- cubic Ga2IrLi(110) slab (Fm-3m, #225), 10.6 Å film: PET-OMAD-S (machine-learned potential) surface energy per unit area 0.99 J/m2
- gamma-CuTi(001) slab, 5.9 Å film: SevenNet-0 (machine-learned potential) surface energy per unit area 2.19 J/m2